Computed values

AM05 run on BaPt₅ [P6/mmm, hexagonal], (11-20)-plane biaxial strain: +1% finished: mean density of states in a window of roughly ±0.2 eV centred on EF = 0.643 states/eV per atom
DFT (PBEsol) run on Fe₄CoNi [Pm, monoclinic] finished: mean density of states in a window of roughly ±0.2 eV centred on EF = 0.933 states/eV per atom, spin polarization near the Fermi level = -34.79 %, maximum local spin moment = 2.505 Bohr magnetons
r2SCAN+D4 run on Ga₃B₂P₃Sb₂ [R3m, rhombohedral], P = 4 GPa finished: mean density of states in a window of roughly ±0.2 eV centred on EF = 0.103 states/eV per atom
revTPSS run on SnMoSe₂Te₂ [P3m1, trigonal] finished: mean density of states in a window of roughly ±0.2 eV centred on EF = 0.310 states/eV per atom
rev-vdW-DF2 run on CuZr [Cmcm] finished: mean density of states in a window of roughly ±0.2 eV centred on EF = 0.967 states/eV per atom, mean Fermi velocity ⟨vF⟩ = 2.416 10⁵ m/s
r2SCAN meta-GGA run on Fe3Rh [R-3m] finished: mean density of states in a window of roughly ±0.2 eV centred on EF = 0.407 states/eV per atom, mean Fermi velocity ⟨vF⟩ = 5.498 10⁵ m/s, spin polarization near the Fermi level = -34.38 %, maximum local spin moment = 2.848 Bohr magnetons
DFT (PBEsol) run on Ta₆Mo [C2/m, monoclinic], under uniaxial strain of +1% in the [010] direction finished: mean density of states in a window of roughly ±0.2 eV centred on EF = 1.095 states/eV per atom, energy relative to the unstrained structure = 0.928 meV per atom, applied uniaxial stress (σ > 0 for tension) = 1.851 GPa
PBE+D3(BJ) run on HfTe₂ (hafnium ditelluride) [P-3m1, trigonal], P = 4 GPa finished: mean density of states in a window of roughly ±0.2 eV centred on EF = 0.319 states/eV per atom, mean Fermi velocity ⟨vF⟩ = 6.171 10⁵ m/s, polarization-averaged intraband plasma energy = 3.752 eV, in-plane Drude plasma frequency = 4.246 eV, unscreened plasma frequency along c = 2.482 eV, bulk resistivity × MFP, directional mean = 23.43 10⁻¹⁶ Ω m²
DFT (PBE) run on hexagonal vanadium diboride finished: mean density of states in a window of roughly ±0.2 eV centred on EF = 0.414 states/eV per atom, mean Fermi velocity ⟨vF⟩ = 4.813 10⁵ m/s, polarization-averaged intraband plasma energy = 5.989 eV, in-plane Drude plasma frequency = 5.700 eV, unscreened plasma frequency along c = 6.529 eV, bulk resistivity × MFP, directional mean = 7.233 10⁻¹⁶ Ω m²
DFT (PBEsol) run on CrAlB₃ [Cm, monoclinic] (remark: doubtful) finished: mean density of states in a window of roughly ±0.2 eV centred on EF = 0.167 states/eV per atom
DFT (PBE) run on Mn₂PBr [R3m, rhombohedral] (remark: not the ground state) finished: mean density of states in a window of roughly ±0.2 eV centred on EF = 0.724 states/eV per atom, mean Fermi velocity ⟨vF⟩ = 1.828 10⁵ m/s, spin polarization near the Fermi level = -65.46 %, maximum local spin moment = 4.127 Bohr magnetons
r2SCAN meta-GGA run on Ta₃CN₂ [Amm2, orthorhombic] finished: mean density of states in a window of roughly ±0.2 eV centred on EF = 0.209 states/eV per atom